First-principles data

formula, space group, system, functional, remark, result
AlN, P63mc, "ordered alloy with Mn on 1 of 8 Al sites, wurtzite structure, neutral Al7MnN8 cell of symmetry P3m1, in tension along [0001], other stresses relaxed", RPBE, -, true stress in tension at 1% strain 2.48 GPa; true stress in tension at 2.5% strain 6.29 GPa; true stress in tension at 5% strain 12.1 GPa; true stress in tension at 7.5% strain 18.3 GPa; true stress in tension at 10% strain 24.7 GPa; true stress in tension at 12.5% strain 29.7 GPa
Si, Fd-3m, "ordered substitutional alloy with Be occupying 1/16 of the Si sites, neutral Si15Be cell of symmetry F-43m, in tension along [111], other stresses relaxed", r2SCAN meta-GGA, -, true stress in tension at 1% strain 1.44 GPa; true stress in tension at 2.5% strain 3.21 GPa; true stress in tension at 5% strain 6.24 GPa; true stress in tension at 7.5% strain 9.87 GPa; true stress in tension at 10% strain 13.5 GPa; true stress in tension at 12.5% strain 16.6 GPa
AsGa, F-43m, "ordered substitutional alloy with Al occupying 1/4 of the Ga sites, neutral Ga3AlAs4 cell of symmetry P-43m, in tension along [111], other stresses relaxed", r2SCAN meta-GGA, -, true stress in tension at 15% strain 13.4 GPa; true stress in tension at 16.2% strain 13.3 GPa; true stress in tension at 16.9% strain 13.3 GPa; true stress in tension at 17.5% strain 12.9 GPa
NTa, P-6m2, "WC-type structure, in tension along [2-1-10], other stresses relaxed", DFT (PBEsol), -, true stress in tension at 15% strain 56.5 GPa; true stress in tension at 17.5% strain 60.7 GPa; true stress in tension at 20% strain 63.5 GPa; true stress in tension at 22.5% strain 64.7 GPa; true stress in tension at 25% strain 64.9 GPa; true stress in tension at 27.5% strain 64.0 GPa
GaN, P63mc, "wurtzite structure, under a constant hydrostatic tension of 2 GPa, in tension along [0001], other stresses relaxed, stress and strain counted from the hydrostatic state", RPBE, -, true stress in tension at 1% strain 3.01 GPa; true stress in tension at 2.5% strain 7.41 GPa; true stress in tension at 5% strain 14.0 GPa; true stress in tension at 7.5% strain 19.5 GPa; true stress in tension at 10% strain 23.1 GPa; true stress in tension at 11.6% strain 23.7 GPa
AlNi, Pm-3m, "in tension along [100], other stresses relaxed", RPBE, -, true stress in tension at 1% strain 0.88 GPa; true stress in tension at 2.5% strain 1.97 GPa; true stress in tension at 5% strain 3.45 GPa; true stress in tension at 7.5% strain 4.72 GPa; true stress in tension at 10% strain 5.79 GPa; true stress in tension at 12.5% strain 6.75 GPa
Ta, Im-3m, "in uniaxial strain normal to (100), lateral lattice held", r2SCAN meta-GGA, past the first instability in r2SCAN, true stress in tension at 57% strain 35.5 GPa; true stress in tension at 60% strain 35.3 GPa; true stress in tension at 63% strain 35.2 GPa; true stress in tension at 66% strain 35.1 GPa; true stress in tension at 69% strain 35.0 GPa
Ge, Fd-3m, "in uniaxial strain normal to (110), lateral lattice held", RPBE, -, true stress in tension at 18% strain 11.3 GPa; true stress in tension at 21% strain 11.7 GPa; true stress in tension at 24% strain 11.9 GPa; true stress in tension at 27% strain 11.8 GPa; true stress in tension at 30% strain 11.4 GPa
AsB, F-43m, "in tension along [110], other stresses relaxed", DFT (PBEsol), -, true stress in tension at 30% strain 31.6 GPa
Si2W, I4/mmm, "C11b structure, in tension along [110], other stresses relaxed", RPBE, past the first instability in r2SCAN, true stress in tension at 27.5% strain 38.3 GPa
N4Si3, P63/m, "β-Si3N4-type structure, in uniaxial strain normal to (0001), lateral lattice held", DFT (PBEsol), -, true stress in tension at 18% strain 54.2 GPa; true stress in tension at 21% strain 56.8 GPa; true stress in tension at 24% strain 58.2 GPa; true stress in tension at 27% strain 58.8 GPa; true stress in tension at 30% strain 58.7 GPa; true stress in tension at 33% strain 57.9 GPa
CoSi2, Fm-3m, "fluorite-type structure, in tension along [100], other stresses relaxed", RPBE, past the first instability in r2SCAN, true stress in tension at 60% strain 34.8 GPa; true stress in tension at 62.5% strain 34.6 GPa; true stress in tension at 65% strain 34.3 GPa; true stress in tension at 67.5% strain 34.0 GPa